{"compound": "the transition state in the aqueous cleavage of the W-O bond of WO2(OH)-OWO2OH (a cluster model of WO3) by acid hydrolysis with H3O⁺", "system": "4 further explicit waters, etchant at 1 mol/L, hydrolysis; at this point: W-O breaks", "method": "ωB97M-V/SMD//B3LYP-D4", "remark": "the vibrations don't confirm a saddle", "Wiberg bond index of the W–O bond to the leaving group": 0.04, "IAO atomic charge at the W centre [e]": 2.11, "leaving-oxygen IAO charge [e]": -0.66}